First-principles data

compound, symmetry, case, method, result
orthorhombic Sn₂HfSiO₈, "Immm, No. 71", "neutral oxygen monovacancy (VO) (next to 1 Si and 2 Sn), pure-element reservoirs, 24-atom supercell", r2SCAN+D3(BJ)-ATM, defect formation enthalpy ΔHf 4.02 eV
monoclinic SnTi₂NbS₈, "C2, No. 5", "nanosheet, thickness of 2 layers", rVV10, energy of cleavage 0.39 J/m^2
trigonal SnHf₃S₄Se₄, "P3m1, No. 156", "bromine-on-sulfur substitution (BrS) (site 2 of 4), 1-in-12 replacement", r2SCAN+D3(BJ), substitutional energy 0.47 eV
manganese aluminum boride MAB phase, "Cmmm, No. 65", "gallium-on-boron substitution (GaB), 1-in-10 replacement", r2SCAN, density of states within about 0.4 eV of the Fermi energy 0.449 states/eV per atom; spin polarization near the Fermi level -47.12 %; total spin moment ms of the cell 26.09 μB; highest spin magnetic moment among all atomic sites 2.903 μB